{"compound": "CoPd4Ga5", "space_group": "P4/mmm", "system": "on the lattice of CoPd4Al5", "method": "DFT (r2SCAN)", "electronic DOS in a window of about ±0.2 eV centered on the Fermi energy [states/eV per atom]": 0.350, "DOS spin polarization near E_F [%]": -2.19, "largest on-site spin moment [μ_B]": 0.983}
{"compound": "LaHf₅N₄", "space_group": "#12", "method": "DFT (PBEsol)", "ΔH_f [eV atom⁻¹]": -1.4}
{"compound": "Ta₅AlC₂", "space_group": "#187", "method": "hybrid DFT (HSE06)", "electronic DOS in a window of about ±0.2 eV centered on the Fermi energy [states/eV per atom]": 0.341}
{"compound": "CS₂", "space_group": "#64", "method": "GW (G0W0 from r²SCAN)", "calculated smallest direct gap [eV]": 6.225}